First-principles data

Compound, Space group, Case, Theory, Remark, Result
barium platinum arsenide (BaPt2As2), "I4/mmm, #139", "(100) surface plane, 4.5 Å film", vdW-DF3-opt2, doubtful: it includes the strain energy of another functional's geometry, surface energy 0.97 J m-2
LiZrRhPb intermetallic, "F-43m, #216", "(110) surface plane, 9.2 Å film", HISS+SOC, -, computed band gap 0.26 eV